First-principles data

When an ultrathin sheet of Sb2S3 (in-plane strain: +2%, biaxial) is calculated with BLYP+D3, the E_strained − E_unstrained is 3.530 meV per atom and the average in-plane stress σ2D (+ tensile, − compressive) is 0.829 N/m.
We ran PET-OMat-S (machine-learned potential) on orthorhombic CuNiF4 (space group #65) (uniaxial [100] strain of -1.5%) (remark: doubtful: it relaxed to a cell whose proportions differ from the given one's by over 8%) and found that its E_strained − E_unstrained is 1.230 meV per atom and its uniaxial stress σ (positive in tension) is -2.273 GPa.
When rhombohedral ZrNCl (space group #166) (biaxially strained by -3% in the (0001) plane) is calculated with PET-OMat-S+D3(BJ) (machine-learned potential), the E_strained − E_unstrained is 25.58 meV per atom and the mean in-plane normal stress in the tension-positive convention is -8.389 GPa.
We ran GFN1-xTB (tight binding) on monoclinic W2S3Se (space group #8) (biaxially strained by -1% in the (100) plane) and found that its E_strained − E_unstrained is 2.517 meV per atom and its mean in-plane normal stress in the tension-positive convention is -2.387 GPa.
We ran DFT-PBEsol on orthorhombic perovskite CaTiO3 (under uniaxial strain of +1% in the [001] direction, other dimensions fixed) and found that its E_strained − E_unstrained is 0.961 meV per atom and its uniaxial stress σ (positive in tension) is 3.101 GPa.
We ran PET-OMat-S (machine-learned potential) on Li3SbNi2O6 (space group C2/c) (+0.75% biaxial strain in the (100) plane) and found that its E_strained − E_unstrained is 1.004 meV per atom and its mean in-plane normal stress in the tension-positive convention is 2.142 GPa.
We ran MACE-MPA-0 (machine-learned potential) on Mn3Co6Ga2Ge (space group P-3m1) (-4.5% uniaxial strain along [11-20]) and found that its E_strained − E_unstrained is 16.36 meV per atom and its uniaxial stress σ (positive in tension) is -8.816 GPa.
When orthorhombic MgPdF4 (space group #65) (biaxially strained by +2% in the (010) plane) is calculated with PET-MAD-S 1.6 (machine-learned potential), the E_strained − E_unstrained is 6.102 meV per atom and the mean in-plane normal stress in the tension-positive convention is 3.862 GPa.